When an ordered monolayer of the carboxylic acid C7H5F9O2 (R-COOH → RCOO* + ½ H2, R = 1H,1H,2H,2H-perfluorohexyl) on clean NiAl(110) (2.47 molecules per nm², 2 per cell) is calculated with optB88-vdW on rev-vdW-DF2 geometries (remark: this kind of calculation missed its lab check; such changes were mostly too negative; noisy by about 0.05 eV), the work function change upon coating is -0.93 eV. When an ordered monolayer of the carboxylic acid C7HF5O2 (R-COOH → RCOO* + H*, R = pentafluorophenyl, H* on a surface anion) on pristine anatase TiO2(101) (2.58 molecules per nm², 1 per cell) is calculated with r2SCAN+rVV10 on rev-vdW-DF2 geometries (remark: this kind of calculation missed its lab check; such changes were mostly too negative), the surface-dipole contribution to the work function change on coating (vacuum-level step, no band bending) is -0.60 eV. When an ordered monolayer of the phosphonic acid C6H7O3P (R-PO(OH)2 → RPO3H* + ½ H2, R = phenyl) on bare Cu(110) (3.72 molecules per nm², 1 per cell) is calculated with BEEF-vdW on rev-vdW-DF2 geometries (remark: this kind of calculation missed its lab check; such changes were mostly too negative; a thicker slab binds a little more weakly), the work function change upon coating is -0.91 eV. When an ordered monolayer of the phosphonic acid C2H7O3P (R-PO(OH)2 → RPO3H* + ½ H2, R = ethyl) on bare Au(111) (4.58 molecules per nm², 1 per cell) is calculated with r2SCAN+rVV10 on rev-vdW-DF2 geometries (remark: this kind of calculation missed its lab check; such changes were mostly too negative; without the herringbone reconstruction), the work function change upon coating is -1.05 eV. We ran optB88-vdW on rev-vdW-DF2 geometries on an ordered monolayer of the phosphonic acid C6H7O3P (R-PO(OH)2 → RPO3H* + H*, R = phenyl, H* on a surface anion) on bare rutile SnO2(110) (4.66 molecules per nm², 2 per cell) (remark: this kind of calculation missed its lab check; sensitive to the slab's thickness; such changes were mostly too negative; not every molecule is bonded to the surface; protons moved, so the layer isn't quite the equation's product) and found that its surface-dipole contribution to the work function change on coating (vacuum-level step, no band bending) is -2.41 eV. When an ordered monolayer of the thiol C11H24OS (R-SH → RS* + H*, R = 11-hydroxyundecyl, H* on a surface anion) on clean AlN(10-10) (2.59 molecules per nm², 2 per cell) is calculated with BEEF-vdW on rev-vdW-DF2 geometries (remark: this kind of calculation missed its lab check; such changes were mostly too negative), the surface-dipole contribution to the work function change on coating (vacuum-level step, no band bending) is -0.89 eV. When an ordered monolayer of the thiol C10H5F17S (R-SH → RS* + ½ H2, R = 1H,1H,2H,2H-perfluorodecyl) on bare Ni(111) substrate (3.21 molecules per nm², 1 per cell) is calculated with BEEF-vdW on rev-vdW-DF2 geometries (remark: this kind of calculation missed its lab check; such changes were mostly too negative), the work function change upon coating is 0.12 eV. We ran rev-vdW-DF2 on an ordered monolayer of the carboxylic acid C13H26O2 (R-COOH → RCOO* + H*, R = dodecyl, H* on a surface anion) on bare tetragonal SrTiO3(001), TiO2-ended (3.3 molecules per nm², 1 per cell) (remark: this kind of calculation missed its lab check; such changes were mostly too negative) and found that its surface-dipole contribution to the work function change on coating (vacuum-level step, no band bending) is -0.95 eV. When an ordered monolayer of the alkyne C10H18 (R-C≡CH → RCC* + ½ H2, R = octyl) on bare Ta(110) substrate (3.72 molecules per nm², 2 per cell) is calculated with BEEF-vdW on rev-vdW-DF2 geometries (remark: this kind of calculation missed its lab check; such changes were mostly too negative), the work function change upon coating is -0.93 eV. We ran optB88-vdW on rev-vdW-DF2 geometries on an ordered monolayer of the phosphonic acid C11H25O4P (R-PO(OH)2 → RPO3H* + ½ H2, R = 11-hydroxyundecyl) on bare Ir(111) substrate (4.49 molecules per nm², 2 per cell) (remark: this kind of calculation missed its lab check; such changes were mostly too negative; noisy by about 0.05 eV) and found that its work function change upon coating is -2.99 eV. We ran BEEF-vdW on rev-vdW-DF2 geometries on an ordered monolayer of the phosphonic acid C12H27O3P (R-PO(OH)2 → RPO3H* + ½ H2, R = dodecyl) on bare Ru(0001) (3.17 molecules per nm², 1 per cell) (remark: this kind of calculation missed its lab check; such changes were mostly too negative) and found that its work function change upon coating is -1.89 eV. We ran optB88-vdW on rev-vdW-DF2 geometries on an ordered monolayer of the phosphonic acid C12H11O3P (R-PO(OH)2 → RPO3H* + ½ H2, R = biphenyl-4-yl) on bare Ag(111) (4.63 molecules per nm², 2 per cell) (remark: this kind of calculation missed its lab check; such changes were mostly too negative; noisy by about 0.05 eV) and found that its work function change upon coating is -0.91 eV. When an ordered monolayer of the phosphonic acid C7H9O3P (R-PO(OH)2 → RPO3H* + ½ H2, R = benzyl) on bare Co(0001) substrate (3.81 molecules per nm², 2 per cell) is calculated with rev-vdW-DF2 (remark: this kind of calculation missed its lab check; such changes were mostly too negative), the work function change upon coating is -1.84 eV. When an ordered monolayer of the sulfonic acid C12H26O3S (R-SO3H → RSO3* + ½ H2, R = dodecyl) on bare Al(111) substrate (3.63 molecules per nm², 1 per cell) is calculated with BEEF-vdW on rev-vdW-DF2 geometries (remark: this kind of calculation missed its lab check; such changes were mostly too negative; a thicker slab binds a little more weakly), the work function change upon coating is -1.01 eV. We ran optB88-vdW on rev-vdW-DF2 geometries on an ordered monolayer of the carboxylic acid C12H24O2 (R-COOH → RCOO* + ½ H2, R = undecyl) on bare Rh(111) (4.02 molecules per nm², 1 per cell) (remark: this kind of calculation missed its lab check; such changes were mostly too negative; noisy by about 0.05 eV) and found that its work function change upon coating is -1.43 eV. When an ordered monolayer of the phosphonic acid C10H6F17O3P (R-PO(OH)2 → RPO3H* + H*, R = 1H,1H,2H,2H-perfluorodecyl, H* on a surface anion) on clean β-Ga2O3(010) slab (2.91 molecules per nm², 2 per cell) is calculated with optB88-vdW on rev-vdW-DF2 geometries (remark: this kind of calculation missed its lab check; such changes were mostly too negative; protons moved, so the layer isn't quite the equation's product; includes a rearrangement of the surface), the surface-dipole contribution to the work function change on coating (vacuum-level step, no band bending) is 0.64 eV. When an ordered monolayer of the phosphonic acid C11H25O3P (R-PO(OH)2 → RPO3H* + H*, R = undecyl, H* on a surface anion) on bare wurtzite ZnO(10-10) (2.98 molecules per nm², 1 per cell) is calculated with r2SCAN+rVV10 on rev-vdW-DF2 geometries (remark: this kind of calculation missed its lab check; such changes were mostly too negative), the surface-dipole contribution to the work function change on coating (vacuum-level step, no band bending) is -0.50 eV. When an ordered monolayer of the phosphonic acid C7H9O3P (R-PO(OH)2 → RPO3H* + H*, R = benzyl, H* on a surface anion) on bare m-HfO2(001) surface (3.79 molecules per nm², 2 per cell) is calculated with r2SCAN+rVV10 on rev-vdW-DF2 geometries (remark: this kind of calculation missed its lab check; such changes were mostly too negative; the surface may rebuild to a lower form; includes a rearrangement of the surface), the surface-dipole contribution to the work function change on coating (vacuum-level step, no band bending) is -1.50 eV. When an ordered monolayer of the amine C12H27N (R-NH2 → RNH2*, R = dodecyl) on pristine (1-102) face of the α polymorph of Al2O3 (4.11 molecules per nm², 1 per cell) is calculated with r2SCAN+rVV10 on rev-vdW-DF2 geometries (remark: this kind of calculation missed its lab check; such changes were mostly too negative), the surface-dipole contribution to the work function change on coating (vacuum-level step, no band bending) is -2.18 eV. When an ordered monolayer of the carboxylic acid C9H18O2 (R-COOH → RCOO* + ½ H2, R = octyl) on pristine Ta-terminated θ-TaN (0001) surface (4.48 molecules per nm², 1 per cell) is calculated with r2SCAN+rVV10 on rev-vdW-DF2 geometries (remark: this kind of calculation missed its lab check; such changes were mostly too negative; a carboxylate has bent over, and binds through its carbon too), the work function change upon coating is -2.54 eV. When an ordered monolayer of the sulfonic acid C12H26O3S (R-SO3H → RSO3* + H*, R = dodecyl, H* on a surface anion) on uncovered (0001) surface of the hexagonal phase of La2O3 (2.99 molecules per nm², 2 per cell) is calculated with rev-vdW-DF2 (remark: this kind of calculation missed its lab check; such changes were mostly too negative; includes a rearrangement of the surface), the surface-dipole contribution to the work function change on coating (vacuum-level step, no band bending) is -0.68 eV. When an ordered monolayer of the phosphonic acid C6H7O3P (R-PO(OH)2 → RPO3H* + ½ H2, R = phenyl) on bare Pd(111) substrate (3.81 molecules per nm², 2 per cell) is calculated with BEEF-vdW on rev-vdW-DF2 geometries (remark: this kind of calculation missed its lab check; r2SCAN+rVV10's magnetism here may be an artefact; such changes were mostly too negative), the work function change upon coating is -1.10 eV. When an ordered monolayer of the thiol C6H6S (R-SH → RS* + H*, R = phenyl, H* on a surface anion) on bare rutile GeO2(110) (2.8 molecules per nm², 1 per cell) is calculated with BEEF-vdW on rev-vdW-DF2 geometries (remark: this kind of calculation missed its lab check; sensitive to the slab's thickness; such changes were mostly too negative), the surface-dipole contribution to the work function change on coating (vacuum-level step, no band bending) is -1.62 eV. When an ordered monolayer of the aminosilane C10H12F5NSi (O-H* + R-SiMe2(NMe2) → O-SiMe2R* + HNMe2, R = pentafluorophenyl) on 4H-SiC(0001), with one OH on each top Si atom (3.05 molecules per nm², 2 per cell) is calculated with r2SCAN+rVV10 on rev-vdW-DF2 geometries (remark: this kind of calculation missed its lab check; on the hexagonally stacked one of this polytype's two terraces; such changes were mostly too negative; the uncoated slab has two close forms, which differ in work function), the surface-dipole contribution to the work function change on coating (vacuum-level step, no band bending) is 1.02 eV. We ran rev-vdW-DF2 on an ordered monolayer of the thiol C11H25NS (R-SH → RS* + ½ H2, R = 11-aminoundecyl) on bare W(110) substrate (3.54 molecules per nm², 1 per cell) (remark: this kind of calculation missed its lab check; such changes were mostly too negative) and found that its work function change upon coating is -2.53 eV.